Q: What does transition-state theory on optB88-vdW//r²SCAN+rVV10 (no better than guessing on published processes) give for the initial uptake of dicarbonyl(cyclopentadienyl)(ethyl)ruthenium after the inhibitor acetic acid (100 Pa; a layer with a one-molecule gap in each cell wherever it stays, which leaves SiOCH with none) on bare Ru(0001) versus methylated amorphous SiO2 (a model of SiOCH), with 2.8 Si-CH3 and 1.4 OH per nm² (under 10 Pa of precursor) (remark: r2SCAN+rVV10 missed its lab check on sticking probabilities; first steps on ideal surfaces, not a film's selectivity; one patch of a glass that a learned potential made; the slab may have a lower form; this approach missed its lab check on selectivity; uptake on Ru(0001) is rough)?
A: The lg of the substrate-to-substrate uptake rate ratio, Ru(0001) divided by SiOCH, T = 150 °C is -2.3, the lg of the substrate-to-substrate uptake rate ratio, Ru(0001) divided by SiOCH, T = 250 °C is -3.1 and the lg of the substrate-to-substrate uptake rate ratio, Ru(0001) divided by SiOCH, T = 350 °C is -3.5.